* SiHCl3 adsorbed on a bare InP(110) slab, coverage 0.68 per nm², intact: ωB97M-V//r2SCAN+rVV10 (remark: the same calculation in r2SCAN+rVV10 missed its lab check; at best metastable, as a reacted form is lower in r2SCAN+rVV10) adsorption energy (negative if bound) -0.55 eV
* NO on 2×1-reconstructed Si0.5Ge0.5(100) with both atoms of each dimer capped by one Cl, coverage 0.82 per nm², intact: r2SCAN+rVV10 (remark: not checked against measurements; the gap nearly closes, so it's sensitive to the cell and method; one random arrangement of the alloy; at best metastable, as a reacted form is lower in r2SCAN+rVV10) adsorption energy (negative if bound) -0.13 eV
* BCl3 adsorbed on bare GaSb(110), coverage 0.63 per nm², intact: r2SCAN+rVV10 (remark: this method missed its lab check) adsorption energy (negative if bound) -0.76 eV
* AsH3 adsorbed on hydroxylated bixbyite Y2O3(111), with 3.1 bridging OH per nm², coverage 0.52 per nm², intact: rev-vdW-DF2//r2SCAN+rVV10 (remark: not checked against measurements) adsorption energy (negative if bound) -0.37 eV